formula  symmetry  method  remark  result
Na8Se3O  Pm-3m  PET-OMAD-S (machine-learned potential)  -  Hill-averaged shear modulus G_H 13.42 GPa; Young's modulus E in the Hill approximation 34.49 GPa; maximum zone-centre phonon frequency ω_max of the modelled cell 249.4 cm-1; Voigt-Reuss-Hill Poisson ratio ν_VRH 0.286; longitudinal sound velocity v_l (polycrystalline) 4.105 km/s; shear sound speed (polycrystalline) 2.249 km/s
CaAuAl  No. 129  PET-MAD-S 1.6 (machine-learned potential)  -  Hill-averaged shear modulus G_H 27.29 GPa; Young's modulus E in the Hill approximation 71.18 GPa; elastic stiffness c11 106.8 GPa; elastic stiffness c12 30.00 GPa; elastic stiffness c13 49.82 GPa; elastic stiffness c33 74.23 GPa
LaPtBiO6  No. 149  LDA  -  Hill-averaged shear modulus G_H 49.72 GPa; Young's modulus E in the Hill approximation 133.5 GPa; elastic stiffness c11 237.6 GPa; elastic stiffness c12 134.6 GPa; elastic stiffness c13 110.7 GPa
NaBiSeTe  No. 160  PET-MAD-S 1.6 (machine-learned potential)  -  Hill-averaged shear modulus G_H 18.57 GPa; Young's modulus E in the Hill approximation 46.74 GPa; elastic stiffness c11 64.66 GPa; elastic stiffness c12 20.09 GPa; elastic stiffness c13 19.97 GPa; elastic stiffness c33 45.12 GPa
Fe3Ni3Zn2C2  No. 69  PET-OMat-S (machine-learned potential)  -  Hill-averaged shear modulus G_H 88.78 GPa; Young's modulus E in the Hill approximation 231.4 GPa; maximum zone-centre phonon frequency ω_max of the modelled cell 783.5 cm-1; energy of mixing ΔE_mix (reference states: Fe3ZnC and Ni3ZnC, both in space group Pm-3m) 6.071 meV atom⁻¹; Voigt-Reuss-Hill Poisson ratio ν_VRH 0.303; longitudinal sound velocity v_l (polycrystalline) 6.346 km/s
CoMn7  No. 225  HSE06  doubtful  Hill-averaged shear modulus G_H 36.73 GPa; Young's modulus E in the Hill approximation 87.50 GPa; elastic stiffness c11 65.72 GPa; elastic stiffness c12 37.95 GPa; elastic stiffness c44 68.78 GPa; Voigt-Reuss-Hill Poisson ratio ν_VRH 0.191
Ba4AgZn  No. 123  PET-OMat-S (machine-learned potential)  -  Hill-averaged shear modulus G_H 7.38 GPa; Young's modulus E in the Hill approximation 18.57 GPa; elastic stiffness c11 25.62 GPa; elastic stiffness c12 7.08 GPa; elastic stiffness c13 7.00 GPa; elastic stiffness c33 21.60 GPa
ordered Ba0.5Sr0.5PdP  No. 164  PET-OMat-S (machine-learned potential)  -  Hill-averaged shear modulus G_H 26.31 GPa; Young's modulus E in the Hill approximation 69.95 GPa; elastic stiffness c11 121.8 GPa; elastic stiffness c12 79.40 GPa; elastic stiffness c13 33.93 GPa; elastic stiffness c33 96.28 GPa
AgCdAlSe3  No. 8  PBEsol  -  Hill-averaged shear modulus G_H 16.39 GPa; Young's modulus E in the Hill approximation 44.88 GPa; Voigt-Reuss-Hill Poisson ratio ν_VRH 0.369; longitudinal sound velocity v_l (polycrystalline) 3.870 km/s; shear sound speed (polycrystalline) 1.764 km/s
Co2Al2Si  No. 164  MACE-MPA-0 (machine-learned potential)  -  Hill-averaged shear modulus G_H 95.44 GPa; Young's modulus E in the Hill approximation 243.9 GPa; elastic stiffness c11 301.7 GPa; elastic stiffness c12 137.9 GPa; elastic stiffness c13 108.5 GPa; elastic stiffness c33 332.4 GPa
ordered CdS0.375Se0.125Te0.5  No. 156  PBEsol  -  Hill-averaged shear modulus G_H 14.00 GPa; Young's modulus E in the Hill approximation 38.24 GPa; elastic stiffness c11 66.55 GPa; elastic stiffness c12 39.56 GPa; elastic stiffness c13 33.88 GPa; elastic stiffness c33 79.12 GPa
ScAl2Si  Cmcm  PET-MAD-S 1.6 (machine-learned potential)  -  Hill-averaged shear modulus G_H 35.64 GPa; Young's modulus E in the Hill approximation 94.45 GPa; Voigt-Reuss-Hill Poisson ratio ν_VRH 0.325; longitudinal sound velocity v_l (polycrystalline) 6.665 km/s; shear sound speed (polycrystalline) 3.394 km/s; Debye temperature Θ_D from the average sound velocity 440.0 K
ordered Mg0.2Cd0.4Zn0.4Se  No. 44  PET-OMat-S (machine-learned potential)  -  Hill-averaged shear modulus G_H 19.50 GPa; Young's modulus E in the Hill approximation 51.56 GPa; Voigt-Reuss-Hill Poisson ratio ν_VRH 0.322; longitudinal sound velocity v_l (polycrystalline) 3.927 km/s; shear sound speed (polycrystalline) 2.011 km/s; Debye temperature Θ_D from the average sound velocity 224.4 K
MgSiPSb  No. 9  MACE-MPA-0+D3(BJ) (machine-learned potential)  -  Hill-averaged shear modulus G_H 20.66 GPa; Young's modulus E in the Hill approximation 56.39 GPa; maximum zone-centre phonon frequency ω_max of the modelled cell 451.7 cm-1; Voigt-Reuss-Hill Poisson ratio ν_VRH 0.365; longitudinal sound velocity v_l (polycrystalline) 5.270 km/s; shear sound speed (polycrystalline) 2.431 km/s
V2WSi6  C222  PET-OMat-S (machine-learned potential)  -  Hill-averaged shear modulus G_H 137.9 GPa; Young's modulus E in the Hill approximation 332.3 GPa; Voigt-Reuss-Hill Poisson ratio ν_VRH 0.205; longitudinal sound velocity v_l (polycrystalline) 7.619 km/s; shear sound speed (polycrystalline) 4.642 km/s; Debye temperature Θ_D from the average sound velocity 647.6 K
ordered ZnSnP0.5As1.5  No. 5  MACE-MPA-0 (machine-learned potential)  -  Hill-averaged shear modulus G_H 26.70 GPa; Young's modulus E in the Hill approximation 70.18 GPa; maximum zone-centre phonon frequency ω_max of the modelled cell 304.2 cm-1; Voigt-Reuss-Hill Poisson ratio ν_VRH 0.314; longitudinal sound velocity v_l (polycrystalline) 4.398 km/s; shear sound speed (polycrystalline) 2.289 km/s
ordered HgS0.2Te0.8  No. 44  Stillinger-Weber (force field)  -  Hill-averaged shear modulus G_H 14.94 GPa; Young's modulus E in the Hill approximation 40.49 GPa; Voigt-Reuss-Hill Poisson ratio ν_VRH 0.355; longitudinal sound velocity v_l (polycrystalline) 2.866 km/s; shear sound speed (polycrystalline) 1.359 km/s; Debye temperature Θ_D from the average sound velocity 143.8 K
LiNbOsSi  No. 216  SevenNet-l3i5+D3(BJ) (machine-learned potential)  -  Hill-averaged shear modulus G_H 22.71 GPa; Young's modulus E in the Hill approximation 66.80 GPa; elastic stiffness c11 388.9 GPa; elastic stiffness c12 380.1 GPa; elastic stiffness c44 56.35 GPa; Voigt-Reuss-Hill Poisson ratio ν_VRH 0.471
LiAg2NbSe2S2  No. 3  PBEsol  -  Hill-averaged shear modulus G_H 9.74 GPa; Young's modulus E in the Hill approximation 25.08 GPa; maximum zone-centre phonon frequency ω_max of the modelled cell 431.4 cm-1; energy of mixing ΔE_mix (reference states: LiAg2NbSe4 and LiAg2NbS4, both in space group P-42m) -2.788 meV atom⁻¹; Voigt-Reuss-Hill Poisson ratio ν_VRH 0.288; longitudinal sound velocity v_l (polycrystalline) 2.826 km/s
Zn2PdNi  P4/mmm  PET-OMat-S (machine-learned potential)  -  Hill-averaged shear modulus G_H 55.22 GPa; Young's modulus E in the Hill approximation 146.7 GPa; elastic stiffness c11 204.9 GPa; elastic stiffness c12 93.99 GPa; elastic stiffness c13 127.9 GPa; elastic stiffness c33 170.8 GPa
ordered Na0.25Li0.75Cl0.5I0.5  No. 5  PBEsol  -  Hill-averaged shear modulus G_H 4.01 GPa; Young's modulus E in the Hill approximation 11.19 GPa; maximum zone-centre phonon frequency ω_max of the modelled cell 372.3 cm-1; energy of mixing ΔE_mix (reference states: Li2ClI and Na2ClI, both in space group I-42d) 1.141 meV atom⁻¹; Voigt-Reuss-Hill Poisson ratio ν_VRH 0.394; longitudinal sound velocity v_l (polycrystalline) 2.879 km/s
Hf2Nb2CN3  No. 164  SevenNet-0 (machine-learned potential)  -  Hill-averaged shear modulus G_H 97.72 GPa; Young's modulus E in the Hill approximation 264.7 GPa; elastic stiffness c11 425.6 GPa; elastic stiffness c12 255.2 GPa; elastic stiffness c13 227.6 GPa; elastic stiffness c33 458.3 GPa
ordered Y2As0.5Sb0.5Bi  No. 10  PET-MAD-S 1.6 (machine-learned potential)  -  Hill-averaged shear modulus G_H 35.05 GPa; Young's modulus E in the Hill approximation 86.94 GPa; Voigt-Reuss-Hill Poisson ratio ν_VRH 0.240; longitudinal sound velocity v_l (polycrystalline) 3.861 km/s; shear sound speed (polycrystalline) 2.258 km/s; Debye temperature Θ_D from the average sound velocity 241.8 K
Cd4SeS2Te  Pm  PET-OMat-S+D3(BJ) (machine-learned potential)  -  Hill-averaged shear modulus G_H 13.36 GPa; Young's modulus E in the Hill approximation 36.86 GPa; maximum zone-centre phonon frequency ω_max of the modelled cell 270.3 cm-1; energy of mixing ΔE_mix (reference states: Cd4Se3Te and Cd4S3Te, both in space group Pm) -3.131 meV atom⁻¹; Voigt-Reuss-Hill Poisson ratio ν_VRH 0.379; longitudinal sound velocity v_l (polycrystalline) 3.605 km/s